{"formula": "ordered Sn0.625Si0.375", "sg": "P-43m, #215", "xc": "r2SCAN+rVV10", "remark": "doubtful: it includes the strain energy of another functional's geometry", "formation energy from the elements [eV/atom]": 0.14}
{"formula": "ordered AlAs0.2Sb0.8", "sg": "Cm, #8", "xc": "PET-OMAD-S (machine-learned potential)", "formation energy from the elements [eV/atom]": -0.17}
{"formula": "ordered TaAs0.5P0.5", "sg": "Imm2, #44", "xc": "revTPSS", "remark": "doubtful: it includes the strain energy of another functional's geometry", "formation energy from the elements [eV/atom]": -0.79}
{"formula": "cuprite (Cu2O)", "xc": "PBEsol", "remark": "doubtful: it includes the strain energy of another functional's geometry", "formation energy from the elements [eV/atom]": -0.34, "expt.": "formation enthalpy -168.6 kJ/mol, or -0.5825 eV/atom (cuprite, 298 K)"}
{"formula": "C1 N1 Ti2", "sg": "R-3m, #166", "xc": "PET-MAD-S 1.6 (machine-learned potential)", "formation energy from the elements [eV/atom]": -1.57}
{"formula": "Cd4 Mg1 S1 Se5 Zn1", "sg": "Pm, #6", "xc": "LDA", "formation energy from the elements [eV/atom]": -0.69}
{"formula": "S2 V1", "sg": "P-3m1, #164", "xc": "SevenNet-l3i5 (machine-learned potential)", "remark": "doubtful: it includes the strain energy of another functional's geometry", "formation energy from the elements [eV/atom]": -0.82}
{"formula": "S4 Se2 W3", "sg": "Cm, #8", "xc": "PBE+D3(BJ)", "formation energy from the elements [eV/atom]": -0.83}
{"formula": "C2 Ge1 Si2", "sg": "R3m, #160", "xc": "SevenNet-l3i5 (machine-learned potential)", "formation energy from the elements [eV/atom]": 0.20}
{"formula": "HfZrIn2", "sg": "P21/m", "xc": "LDA", "remark": "doubtful: it includes the strain energy of another functional's geometry", "formation energy from the elements [eV/atom]": -0.20}
{"formula": "Pt1 Se2 Te2 Zr1", "sg": "Pm, #6", "xc": "PET-OMat-S (machine-learned potential)", "remark": "doubtful: it includes the strain energy of another functional's geometry", "formation energy from the elements [eV/atom]": -0.70}
{"formula": "In1 S1 Sb1 Te2", "sg": "R3m, #160", "xc": "PBE+D3(BJ)", "formation energy from the elements [eV/atom]": -0.22}